Calculated properties

crystal; system; method; remark; result
SiH3CH3* → SiH2CH3* + H* step on Si-terminated NbSi2(10-12) at a N(CH3)2 precoverage of 3.9 nm⁻²; in-plane cell area 1.53 nm²; rev-vdW-DF2; "this method missed its lab check on clean surfaces' barriers; the surface itself rearranges; the layer rearranges into a higher form than its reference, and a lower one may exist"; activation energy of the reverse reaction from the separately adsorbed products 0.95 eV
dissociation of adsorbed Si3H8 into adsorbed SiH3SiH2 and SiH3 on the Ni/Si-terminated NiSi(111) surface bearing 6.9 Cl atoms per nm²; in-plane cell area 1.16 nm²; RPBE//rev-vdW-DF2; -; "activation energy of the reverse reaction from the separately adsorbed products 2.71 eV; ETS relative to the gas-phase reactant 3.23 eV"
NH3* → NH2* + H* on Mo(110) precovered with 12.5 CO/nm²; in-plane cell area 1.12 nm²; RPBE//rev-vdW-DF2; -; activation energy of the reverse reaction from the separately adsorbed products 1.02 eV
the reaction SiH3SiH2* → SiH3* + SiH2* on Si-terminated Mo3Si(110) precovered with 5.9 O per nm²; 1.35 nm² cell; RPBE//rev-vdW-DF2; the layer rearranges into a higher form than its reference, and a lower one may exist; "activation energy of the reverse reaction from the separately adsorbed products 0.65 eV; transition-state energy relative to that on the clean surface, both referenced to the gas phase 0.37 eV"